C₅H₅Cl₃Zr (No. 11), at 1.5 GPa
functional: r2SCAN+D3(BJ)+SOC
cell volume per atom: 13.4 A^3/atom